Ca2IrMg3 in P63/mmc, #194; PET-OMat-S (machine-learned potential); VRH shear modulus G: 19.72 GPa; Hill-averaged Young's modulus: 51.53 GPa; elastic tensor component C11: 57.03 GPa; elastic tensor component C12: 31.92 GPa; elastic tensor component C13: 33.22 GPa; elastic tensor component C33: 102.0 GPa
As2Ba3O2Se6 in P-3m1, #164; PBEsol; VRH shear modulus G: 6.63 GPa; Hill-averaged Young's modulus: 18.54 GPa; elastic tensor component C11: 31.47 GPa; elastic tensor component C12: 28.97 GPa; elastic tensor component C13: 19.06 GPa; elastic tensor component C33: 90.09 GPa
As2Ba8HgP6Zn3 in P1, #1; SevenNet-0 (machine-learned potential); VRH shear modulus G: 13.42 GPa; Hill-averaged Young's modulus: 35.23 GPa; highest phonon frequency at q = 0 for the cell used in the calculation: 266.2 cm^-1; mixing enthalpy with respect to P1 Ba4Hg2AsP3 and P1 Ba4Zn2AsP3: 0.833 meV atom⁻¹; Poisson's ratio (Voigt–Reuss–Hill average): 0.313; polycrystalline longitudinal sound velocity: 3.220 km s⁻¹
CsI3Zn in C2/m, #12; MACE-MPA-0 (machine-learned potential); VRH shear modulus G: 2.02 GPa; Hill-averaged Young's modulus: 5.30 GPa; Poisson's ratio (Voigt–Reuss–Hill average): 0.313; polycrystalline longitudinal sound velocity: 1.376 km s⁻¹; aggregate shear-wave velocity VS: 0.718 km s⁻¹; θD^el: 65.31 K
CdMgSe3Zn in Imm2, #44; PET-OMat-S (machine-learned potential); VRH shear modulus G: 18.96 GPa; Hill-averaged Young's modulus: 50.21 GPa; Poisson's ratio (Voigt–Reuss–Hill average): 0.324; polycrystalline longitudinal sound velocity: 4.005 km s⁻¹; aggregate shear-wave velocity VS: 2.042 km s⁻¹; θD^el: 227.9 K
AlAs4Ga7P4 in R3m, #160; PBEsol; VRH shear modulus G: 47.10 GPa; Hill-averaged Young's modulus: 117.3 GPa; elastic tensor component C11: 147.8 GPa; elastic tensor component C12: 45.65 GPa
CaCl2I2Rb2 in I4/mmm, #139; PET-MAD-S 1.6 (machine-learned potential); VRH shear modulus G: 8.64 GPa; Hill-averaged Young's modulus: 21.96 GPa; elastic tensor component C11: 42.08 GPa; elastic tensor component C12: 9.27 GPa; elastic tensor component C13: 4.83 GPa; elastic tensor component C33: 26.56 GPa
In2O5Si in P-1, #2; PBEsol; VRH shear modulus G: 60.76 GPa; Hill-averaged Young's modulus: 156.5 GPa; Poisson's ratio (Voigt–Reuss–Hill average): 0.288
Al3As2In3Sb4 in Cm, #8; MACE-MPA-0 (machine-learned potential); VRH shear modulus G: 20.20 GPa; Hill-averaged Young's modulus: 52.87 GPa; Poisson's ratio (Voigt–Reuss–Hill average): 0.308; empirically estimated Vickers hardness: 3.051 GPa
Ag3AuPt4W4 in I4mm, #107; EAM (force field); VRH shear modulus G: 31.16 GPa; Hill-averaged Young's modulus: 86.82 GPa; highest phonon frequency at q = 0 for the cell used in the calculation: 172.2 cm^-1; mixing enthalpy with respect to P4/nmm WPtAg and P4/nmm WPtAu: -2.851 meV atom⁻¹; Poisson's ratio (Voigt–Reuss–Hill average): 0.393; polycrystalline longitudinal sound velocity: 3.206 km s⁻¹
Cl6CsRbSr2 in Cmmm, #65; HSE06; VRH shear modulus G: 9.78 GPa; Hill-averaged Young's modulus: 25.38 GPa; Poisson's ratio (Voigt–Reuss–Hill average): 0.297; polycrystalline longitudinal sound velocity: 3.446 km s⁻¹; aggregate shear-wave velocity VS: 1.852 km s⁻¹; θD^el: 187.7 K
AsGa2P in P4/mmm, #123; MACE-MPA-0 (machine-learned potential); VRH shear modulus G: 42.50 GPa; Hill-averaged Young's modulus: 109.3 GPa; elastic tensor component C11: 137.6 GPa; elastic tensor component C12: 78.38 GPa; elastic tensor component C13: 38.09 GPa; elastic tensor component C33: 183.7 GPa
BCCa2Ru2 in P4mm, #99; PET-MAD-S 1.6 (machine-learned potential); VRH shear modulus G: 33.04 GPa; Hill-averaged Young's modulus: 77.04 GPa; mixing enthalpy with respect to P4/nmm CaRuB and P4/nmm CaRuC: -13.16 meV atom⁻¹; Poisson's ratio (Voigt–Reuss–Hill average): 0.166; polycrystalline longitudinal sound velocity: 4.382 km s⁻¹; aggregate shear-wave velocity VS: 2.773 km s⁻¹
Pb7S6Te in R-3m, #166; PET-MAD-S 1.6 (machine-learned potential); VRH shear modulus G: 25.89 GPa; Hill-averaged Young's modulus: 66.84 GPa; elastic tensor component C11: 86.30 GPa; elastic tensor component C12: 30.70 GPa; elastic tensor component C13: 42.89 GPa; elastic tensor component C33: 73.90 GPa
O6Os2Sr in P-31m, #162; PBEsol; VRH shear modulus G: 35.87 GPa; Hill-averaged Young's modulus: 96.09 GPa; elastic tensor component C11: 209.9 GPa; elastic tensor component C12: 139.3 GPa; elastic tensor component C13: 63.16 GPa; elastic tensor component C33: 88.48 GPa
Au3Na2RbSb2 in R-3m, #166; SevenNet-l3i5+D3(BJ) (machine-learned potential); VRH shear modulus G: 10.83 GPa; Hill-averaged Young's modulus: 29.00 GPa; elastic tensor component C11: 49.29 GPa; elastic tensor component C12: 32.61 GPa; elastic tensor component C13: 22.66 GPa; elastic tensor component C33: 30.76 GPa
K2NiCl5 in I4mm; SevenNet-l3i5+D3(BJ) (machine-learned potential); VRH shear modulus G: 6.47 GPa; Hill-averaged Young's modulus: 17.28 GPa; elastic tensor component C11: 25.70 GPa; elastic tensor component C12: 11.16 GPa; elastic tensor component C13: 14.50 GPa; elastic tensor component C33: 25.80 GPa
TlSbTe2 in C2/m; r2SCAN; VRH shear modulus G: 20.03 GPa; Hill-averaged Young's modulus: 49.90 GPa; Poisson's ratio (Voigt–Reuss–Hill average): 0.245; polycrystalline longitudinal sound velocity: 2.901 km s⁻¹; aggregate shear-wave velocity VS: 1.685 km s⁻¹; θD^el: 171.5 K
Br3Cd4I5 in Pm, #6; PET-OMAD-S+D3(BJ) (machine-learned potential); VRH shear modulus G: 11.35 GPa; Hill-averaged Young's modulus: 29.42 GPa; highest phonon frequency at q = 0 for the cell used in the calculation: 163.2 cm^-1; mixing enthalpy with respect to R-3m CdBr2 and R-3m CdI2: 5.747 meV atom⁻¹; Poisson's ratio (Voigt–Reuss–Hill average): 0.297
Mg2Cd3S4Te in I-4m2; PET-OMat-S (machine-learned potential); VRH shear modulus G: 15.73 GPa; Hill-averaged Young's modulus: 42.64 GPa; elastic tensor component C11: 79.25 GPa; elastic tensor component C12: 29.28 GPa; elastic tensor component C13: 41.64 GPa; elastic tensor component C33: 58.68 GPa
Fe3MnNi in R3m, #160; PET-OMat-S (machine-learned potential); VRH shear modulus G: 86.51 GPa; Hill-averaged Young's modulus: 205.5 GPa; elastic tensor component C11: 265.3 GPa; elastic tensor component C12: 52.02 GPa; elastic tensor component C13: 8.50 GPa; elastic tensor component C33: 318.4 GPa
Bi8SSe5Te6 in Pm, #6; PET-MAD-S 1.6+D3(BJ) (machine-learned potential); VRH shear modulus G: 19.35 GPa; Hill-averaged Young's modulus: 48.88 GPa; highest phonon frequency at q = 0 for the cell used in the calculation: 202.6 cm^-1; mixing enthalpy with respect to R3m Bi4Se3Te3 and R3m Bi4S3Te3: -0.351 meV atom⁻¹; Poisson's ratio (Voigt–Reuss–Hill average): 0.263
CsRbAu2O2 in Immm; PBEsol; VRH shear modulus G: 10.86 GPa; Hill-averaged Young's modulus: 28.77 GPa; highest phonon frequency at q = 0 for the cell used in the calculation: 545.6 cm^-1; mixing enthalpy with respect to I4/mmm RbAuO and I4/mmm CsAuO: 5.008 meV atom⁻¹; Poisson's ratio (Voigt–Reuss–Hill average): 0.324; polycrystalline longitudinal sound velocity: 2.415 km s⁻¹
AlFe2Zr in Immm, #71; MACE-MPA-0 (machine-learned potential); VRH shear modulus G: 80.74 GPa; Hill-averaged Young's modulus: 201.4 GPa; elastic tensor component C11: 227.8 GPa; elastic tensor component C12: 85.10 GPa; elastic tensor component C44: 87.69 GPa; Poisson's ratio (Voigt–Reuss–Hill average): 0.247
AsCdIn2P3Sn in Cm, #8; PBEsol; VRH shear modulus G: 29.69 GPa; Hill-averaged Young's modulus: 76.95 GPa; mixing enthalpy with respect to I-42m CdIn2SnAs4 and I-42m CdIn2SnP4: 2.777 meV atom⁻¹; Poisson's ratio (Voigt–Reuss–Hill average): 0.296; polycrystalline longitudinal sound velocity: 4.513 km s⁻¹; aggregate shear-wave velocity VS: 2.429 km s⁻¹
Al2Fe3Si in P63/mmc, #194; MACE-MPA-0 (machine-learned potential); VRH shear modulus G: 69.47 GPa; Hill-averaged Young's modulus: 183.4 GPa; elastic tensor component C11: 284.6 GPa; elastic tensor component C12: 134.6 GPa; elastic tensor component C13: 95.66 GPa; elastic tensor component C33: 306.2 GPa
AlIn2Zr3 in P4/mmm, #123; SevenNet-0 (machine-learned potential); VRH shear modulus G: 19.80 GPa; Hill-averaged Young's modulus: 55.60 GPa; elastic tensor component C11: 104.1 GPa; elastic tensor component C12: 85.80 GPa; elastic tensor component C13: 95.11 GPa; elastic tensor component C33: 119.7 GPa
NaHgPbSb in F-43m; MACE-MPA-0 (machine-learned potential); VRH shear modulus G: 7.00 GPa; Hill-averaged Young's modulus: 19.44 GPa; elastic tensor component C11: 35.19 GPa; elastic tensor component C12: 26.06 GPa; elastic tensor component C44: 9.32 GPa; Poisson's ratio (Voigt–Reuss–Hill average): 0.389
AgSr2 in Pnma, #62; PET-OMAD-S (machine-learned potential); VRH shear modulus G: 8.47 GPa; Hill-averaged Young's modulus: 22.14 GPa; Poisson's ratio (Voigt–Reuss–Hill average): 0.307; polycrystalline longitudinal sound velocity: 2.661 km s⁻¹; aggregate shear-wave velocity VS: 1.405 km s⁻¹; θD^el: 140.9 K
Cr8Co in I4/mmm; SevenNet-l3i5 (machine-learned potential); VRH shear modulus G: 72.18 GPa; Hill-averaged Young's modulus: 194.6 GPa; elastic tensor component C11: 275.9 GPa; elastic tensor component C12: 181.1 GPa; elastic tensor component C13: 183.3 GPa; elastic tensor component C33: 268.3 GPa
Ag8Mn in I4/mmm, #139; PET-OMat-S (machine-learned potential); VRH shear modulus G: 23.15 GPa; Hill-averaged Young's modulus: 63.59 GPa; elastic tensor component C11: 122.2 GPa; elastic tensor component C12: 52.86 GPa; elastic tensor component C13: 77.10 GPa; elastic tensor component C33: 96.27 GPa
Sr2CuSb in I4/mmm; optB88-vdW; VRH shear modulus G: 22.27 GPa; Hill-averaged Young's modulus: 55.21 GPa; elastic tensor component C11: 63.67 GPa; elastic tensor component C12: 26.67 GPa; elastic tensor component C13: 15.76 GPa; elastic tensor component C33: 73.85 GPa